First-principles data

[r2SCAN meta-GGA] Y2Zn3Al (Imm2, orthorhombic): energy width ΔE of the hyperbolic window = 0.00 eV, average interband ε₂ between 800 and 2500 nm = 30
[r2SCAN+rVV10] Sn4AsTeSe2 (P2/m, monoclinic): energy width ΔE of the hyperbolic window = 0.00 eV, average interband ε₂ between 800 and 2500 nm = 15
[r2SCAN meta-GGA] MgNiIr2 (C2/m, monoclinic): energy width ΔE of the hyperbolic window = 0.00 eV, average interband ε₂ between 800 and 2500 nm = 51
[r2SCAN meta-GGA] YZr5N4 (C2/m, monoclinic): energy width ΔE of the hyperbolic window = 0.00 eV, average interband ε₂ between 800 and 2500 nm = 26
[r2SCAN+rVV10] ZrSbSe4 (C2/m, monoclinic): energy width ΔE of the hyperbolic window = 0.38 eV, average interband ε₂ between 800 and 2500 nm = 4.3
[r2SCAN meta-GGA] Mg5Rh6Ga (Immm, orthorhombic): energy width ΔE of the hyperbolic window = 0.00 eV, average interband ε₂ between 800 and 2500 nm = 18
[r2SCAN meta-GGA] BaAu2Zn2In (P-3m1, trigonal): energy width ΔE of the hyperbolic window = 1.23 eV, average interband ε₂ between 800 and 2500 nm = 22
[r2SCAN meta-GGA] La2Au6Ga (P-3m1, trigonal): energy width ΔE of the hyperbolic window = 0.00 eV, average interband ε₂ between 800 and 2500 nm = 45
[r2SCAN meta-GGA] LaScSn6 (P4/mmm, tetragonal): energy width ΔE of the hyperbolic window = 0.00 eV, average interband ε₂ between 800 and 2500 nm = 51
[r2SCAN meta-GGA] α-LuAlB4: energy width ΔE of the hyperbolic window = 0.07 eV, average interband ε₂ between 800 and 2500 nm = 32
[r2SCAN meta-GGA] Ba4Ag3Al (Pmm2, orthorhombic): energy width ΔE of the hyperbolic window = 0.00 eV, average interband ε₂ between 800 and 2500 nm = 28
[r2SCAN+rVV10] Ba4Sb2N (I4/mmm, tetragonal): energy width ΔE of the hyperbolic window = 0.22 eV, average interband ε₂ between 800 and 2500 nm = 1.9